Calculated properties

We ran DFT (r2SCAN) on interstitial N at the (110) twin boundary in NiSi with the MnP structure (one solute atom per 0.68 nm²) (remark: not checked against measurements; the fracture surfaces are metastable) and found that its Rice-Wang change in cleavage work per impurity atom (negative when embrittling), impurity at its minimum-energy site on either cleaved surface is -2.19 eV, its change in work of separation per unit area (solute at its most stable site on either fracture surface) is -0.52 J m⁻² and its surface segregation energy from an interstitial site in bulk NiSi, solute at its most stable site on either fracture surface (negative if bound) is -2.69 eV.